First-principles data

## MgCu2Sn in P63/mmc, Pb substituting for Sn, 1 in 6
GGA-PBE results
mean density of states in a window of roughly ±0.4 eV centred on E_F: 0.293 states/eV per atom

## Nb2W2S7Se in Pm
GFN1-xTB (tight binding) results
mean density of states in a window of roughly ±0.4 eV centred on E_F: 0.529 states/eV per atom

## HfWVIrO8 in Pmmm, no. 47
r2SCAN+rVV10 results
mean density of states in a window of roughly ±0.4 eV centred on E_F: 0.513 states/eV per atom
near-E_F spin polarization: -2.70 %
maximum local spin moment: 0.296 μB

## WNbS3Te in P3m1, no. 156, As_S (site 3 of 3), 8.33% As doping
LDA results
remark: doubtful
mean density of states in a window of roughly ±0.4 eV centred on E_F: 0.589 states/eV per atom